First-principles data

Task: estimate the DFT-r2SCAN result for Fe2HfSi2 (Pbcm).
Answer: ΔH_f -0.54 eV per atom